{"formula": "triclinic C₁₈H₄Cl₄As₄S₄", "sg": "P-1", "case": "at a pressure of 0.5 GPa", "xc": "SCAN+rVV10", "cell volume per atom [Å³ per atom]": 15.1}